crystal & symmetry & system & functional & remark & result \\
\hline
gaseous Ru(allyl) & - & name: (allyl)ruthenium & ωB97M-V//ωB97X-D3(BJ) & - & positive-ion energy change on relaxing from the neutral's geometry -0.16 eV \\
otherwise H-covered Si(110) & - & band of the symmetric Si-Cl stretch of Cl bonded to Si (one mode per cell) at the reacting site after the step SiH2Cl2(g) → SiHCl2* + H* (at two bonded surface atoms (bare Ge and bare Ge)), 1.3 nm² cell & r2SCAN+rVV10 & the product may have lower forms & average bond length for the stretching mode 2.055 angstrom; k∥ (Cartesian, interatomic, along the bond) 14.4 eV/Å²; contribution of the assigned motion to the band 75 % \\
TiN(111), with a full layer of O in the places of the next N, and H on one O in three & - & N atom (in NH3, which has no bond to the surface; bonded to 3 H; accepting an H bond from O) of reacted NH2 (turned into NH3 (with H from the slab, with no bond to the surface)), coverage 1.08 per nm² & r2SCAN on r2SCAN+rVV10 geometries & an idealized termination; other products may be lower & ground-state Bader charge of N -1.25 e \\
H segregated to the coincidence interface between Ir(111) and TiN(001) & - & 1 solute per 1.02 nm², 16:11 surface unit cell match, twist angle 4.3°, TiN strain 3.6% and 0.3% & DFT (PBEsol) & not checked against measurements; an idealized interface, with no sites tried inside the TiN & segregation energy at the most stable site, relative to an interstitial site in bulk Ir (negative = favorable segregation) -0.75 eV \\
glassy InGaZnO₄ & - & Zn atom (neighbours O at 1.89, 1.89 and 1.98 Å; H at 1.70 Å; nearest metal Ga at 3.12 Å; 1.7 Å from the defect) at interstitial H (charge 0; as H on metal; nearest metals Zn at 1.7 Å, Zn at 1.7 Å, Ga at 3.1 Å, Ga at 3.2 Å and Zn at 3.4 Å) & DFT (r2SCAN) & a learned potential made the glass; the structure isn't a minimum in HSE06; this form is never the stable one in HSE06 & s contribution to the local spin moment in the PAW sphere -0.007 electrons; p-projected spin density integrated over the atomic PAW sphere 0.012 electrons; d contribution to the atomic spin moment inside the PAW sphere 0.055 electrons \\
titanium monoaluminide (TiAl) & P4/mmm & Hᵢ diffusion, highest saddle point along the three-dimensional migration path, H adjacent to 2 Al and 1 Ti & DFT (r2SCAN) & run without spin, though r2SCAN would give the crystal moments & lower local-mode energy ħω_⊥ of hydrogen transverse to the path (frozen host) 158 meV; vibrational quantum of H for the higher of two modes orthogonal to the reaction coordinate (rigid host) 189 meV \\
GaMe3 adsorbed on α-quartz SiO2(0001) with 9.7 geminal silanols per nm² & - & adsorbed without dissociation, 0.70/nm² & r2SCAN+rVV10 & - & surface distortion energy 0.23 eV; adsorbate deformation energy 0.13 eV; interaction energy between the distorted adsorbate and distorted surface -1.09 eV; E_ads,nl (nonlocal dispersion part of the adsorption energy) -0.33 eV \\
O⁺ fragment ion production via e⁻ + OsO₃F₂ → OsO₂F₂ + O⁺ + 2e⁻ in the gas phase & - & - & ωB97M-V//ωB97X-D3(BJ) & not checked against measurements; far from the other functionals & thermochemical onset at 0 K 16.82 eV \\
aminated monoclinic HfO2(001), with 3.8 bridging NH2 and 3.8 bridging OH per nm² & - & reaction NH2* + BuSH → SBu* + NH3 (BuSH = butanethiol), 1.06 nm² cell, gas at 10 Pa & transition-state theory on r2SCAN+rVV10 & this method missed its lab check on sticking probabilities; the slab has a lower form & Arrhenius parameter Ea for the rate constant from the adsorbed state at 250 °C 0.40 eV; lg(A/s⁻¹) for the forward reaction of the adsorbed reactant, T = 250 °C 12.5; log10 of the forward rate constant from the adsorbed state (s⁻¹) at 250 °C 8.6; decadic logarithm of the reverse reaction rate constant, k in s⁻¹, at 250 °C 11.2; log10 of the reactive sticking probability at 250 °C -2.1 \\
alpha-aluminum(III) oxide & - & Pdᵢ defect, in the lowest-energy configuration along its migration path & hybrid DFT (HSE06) & not checked against measurements & lowest eigenvalue of the elastic dipole tensor in charge state 0 (positive for lattice expansion) 24.1 eV; intermediate eigenvalue of the elastic dipole tensor in charge state 0 (positive for lattice expansion) 29.8 eV; largest principal value of the elastic dipole tensor in charge state 0 (positive for lattice expansion) 34.9 eV \\
zinc-blende ZnS & - & S_Zn defect, charge -1, C1 symmetry, local vibrational mode: the only one, mainly a stretch of S-S & DFT (r2SCAN) & may depend on the cell's size and k-points & harmonic isotope shift for ³²S → ³⁴S at the S atom of the defect -5.9 1/cm; isotope shift of the harmonic wavenumber (³⁴S in place of ³²S at an S 2.09 Å from the defect's S) -6.7 cm-1 \\
IrCp adsorbed on Ir(211) & - & - & RPBE//rev-vdW-DF2 & the same calculation in rev-vdW-DF2 missed its lab check & ΔEf (vs. Ir(s), CH₄(g), H₂(g)) 5.31 eV \\
Cl_O in a-Al₂O₃ between molybdenum electrodes with (110) surfaces & - & in the a-Al₂O₃ dielectric, 9.0 Å from the terminating plane of the electrode at interface 2, first shell of 3 Al, density per area 8.9×10¹³ cm⁻² & LAK & one site in one model; the defect moves or rebonds away from this site; unstable Bader basins & number of electrons donated to the metal gate by the defect, Bader partitioning 0.25; Bader charge on Cl -0.85 e \\
clean C54-TiSi₂(001) slab & - & F atom (in F3S; bonded to S; F-S 1.59 Å; one of 2 alike) of reacted SF6 (split into F3S (on Si) and 3 × F (on Ti)), 0.64 nm⁻² coverage & r2SCAN ΔSCF on r2SCAN+rVV10 geometries & its lab check passed, but had no case like this; the thin slab distorts; the surface is metastable, as it has a lower form; other products may be lower & F 1s XPS peak position on a Fermi-referenced binding-energy scale calibrated with one measured line 686.38 eV \\
one In atom on substrate-free graphene with a V6 hole (one C6 ring removed) and one H attached to each of its 6 rim atoms & - & adatom at its binding site & r2SCAN+rVV10 & this method missed its lab check & distance from the sheet's mid-plane 2.27 angstrom \\
gas-phase bond fission of C₂H yielding CH + C & - & parent molecule: ethynyl radical & PBE0-D3(BJ)//ωB97X-D3(BJ) & not checked against measurements & D_0 7.73 eV \\
the reaction Rh(acac)(CO)2* + H* → Rh(CO)2* + Hacac* on Rh(111) precovered with 5.1 H per nm² & - & 1.57 nm² cell, Hacac: acetylacetone (enol), acac: acetylacetonate & harmonic transition-state theory on optB88-vdW//rev-vdW-DF2 & the same calculation in rev-vdW-DF2 missed its lab check on clean surfaces' barriers; the barrier may be too low, as DFT didn't follow the whole path; DFT didn't follow the whole path; may be too fast, as any rise to the separated fragments isn't counted & log10 of the forward reaction rate per site in s⁻¹ at unit coverages and 200 °C -2.4; log10 of the forward reaction rate per site in s⁻¹ at unit coverages and 300 °C 0.3; log10 of the forward reaction rate per site in s⁻¹ at unit coverages and 400 °C 2.2 \\
gas-phase reaction TiCl3(NHEt) → TiHCl3 + HN=CHMe & - & - & transition-state theory on ωB97M-V//PBE0-D3(BJ) & not checked against measurements; the saddle lies below the separated products & log10 k_uni (s⁻¹) in the high-pressure limit at 200 °C -7.5; log10 k_uni (s⁻¹) in the high-pressure limit at 300 °C -3.9; log10 k_uni (s⁻¹) in the high-pressure limit at 400 °C -1.4 \\
amorphous indium-zinc oxide (1:5 In:Zn) & - & O atom (bonded to 1 In and 3 Zn; 3.45 Å from the defect) at interstitial H (charge +1; as a hydroxyl; nearest metals Zn at 2.4 Å, Zn at 2.5 Å, Zn at 2.6 Å, Zn at 2.6 Å and Zn at 2.7 Å) & DFT (r2SCAN) & not checked against measurements; a learned potential made the glass; includes a lasting rearrangement of the glass; without the cell's charged background, about 0.2 eV higher per unit of positive charge; with the core hole its sign may differ & initial-state O 1s core-level binding energy shift relative to the O average in the defect-free film -0.31 eV; defect-induced initial-state shift in the O 1s binding energy of the same atom -0.05 eV \\
hydrogenated amorphous silicon nitride (SiN:H) with 20% H (modelled as Si44N62H26) & - & reaction Si-N + H2 → Si-H + H-N of one molecule with one Si-N bond, at one 1.88 Å bond picked for a low transition state, with the attacked Si bonded to 4 N, and the leaving N to 3 Si at angles of 119° and 129° to the bond, before the molecule comes & r2SCAN+rVV10 & the glass is a bond-switching model & net Bader charge of the silicon atom under attack 3.06 e; q_Bader(leaving N) -2.29 e \\
EtCpH(ads) on Ru(101̄1) & - & EtCpH: 1-ethylcyclopentadiene & detailed balance with unit sticking on optB88-vdW//rev-vdW-DF2 & the same calculation in rev-vdW-DF2 missed its lab check on binding energies & desorption rate constant at 200 °C, log10(k/s⁻¹) -9.6; desorption rate constant at 300 °C, log10(k/s⁻¹) -4.6; desorption rate constant at 400 °C, log10(k/s⁻¹) -1.1 \\
amorphous Ga-Zn oxide (Ga:Zn = 2:1) & - & O atom (bonded to 2 Ga and 1 Zn; 3.70 Å from the defect) at interstitial H (charge +1; as a hydroxyl; nearest metals Zn at 2.3 Å, Ga at 2.4 Å, Zn at 2.6 Å, Zn at 2.8 Å and Ga at 3.1 Å) & HSE06 on r2SCAN geometries & such values missed their lab check; a learned potential made the glass & ¹⁷O QCC (C_Q) 5.46 MHz \\
Ru(CH3C(CH2)C(CH2)CH2) adsorbed on Ru/Si-terminated CsCl-type RuSi(110) & - & - & rev-vdW-DF2 & this method missed its lab check & ΔEf (vs. Ru(s), CH₄(g), H₂(g)) 5.64 eV \\
O interstitial in an amorphous In-Zn mixed oxide (In:Zn = 2:1 by moles of metal) & - & at a site where it rests at charge 0 as a peroxide ion, with O bonded to In at 2.22 Å, In at 2.25 Å, and O bonded to In at 2.22 Å, In at 2.31 Å, Zn at 2.40 Å & HISS & a learned potential made the glass; not checked against measurements, and a related check on crystals missed; a single hole may be bound too weakly; one site in one model & effective correlation energy U_eff -1.06 eV \\